Simulation summary

compound & case & method & remark & r(Al–Te) at the 6-coordinate Al site [Å] & r(Al–Se) at the 6-coordinate Al site [Å] & r(Ga–Se) at the 4-coordinate Ga site [Å] & r(Ga–Te) at the 4-coordinate Ga site [Å] \\
\hline
α-In2Se3-type single layer of AlGaSeTe2 whose five atomic planes run Te, Al, Se, Ga, Te from the bottom up & reversed form, fourfold metal above, in the cell of the polar form with fourfold metal below & r²SCAN+rVV10 & not checked against measurements; the polar form is unstable & 2.71 & 2.77 & 2.34 & 2.65 \\